LAK on r2SCAN geometries predicts that heavily Tl-doped 4H-SiC (P6_3mc) with 6.25% substitution on the C sublattice (3.0×10²¹ cm⁻³) (neutral dopants periodically arranged on hexagonal sites (4 Si neighbors, symmetry 3m), undoped lattice constants from r2SCAN, SOC omitted) (remark: not checked against measurements; the structure may be peculiar to so small a cell; another form is close in energy, and other methods may prefer it) has a calculated mean energy of the Tl p level in the gap above the valence band edge of 2.17 eV, a calculated minimum energy of the Tl p in-gap band above the VBM of 1.52 eV, a calculated upper edge of the Tl p gap level relative to the VBM of 2.85 eV, a fractional occupation of the Tl p impurity level within the gap of 84 % and a Tl localization of the in-gap Tl-p level of 32 %.